## free-standing ZrO₂ slab (parent phase: antipolar orthorhombic Pbca, orientation: (001), cation layers: 6), 10.1 × 5.3 × 5.1 Å indexing cell, bare, 1 Zr replaced by Ti per 53 Å² cell, dopants in the middle layers
PBEsol on r²SCAN+rVV10 geometries results
remark: not checked against measurements
solution energy (taking up rutile TiO2 and giving off monoclinic ZrO2): 0.453 eV per Ti
magnitude of the change on doping in the vacuum-level step: 0.03 eV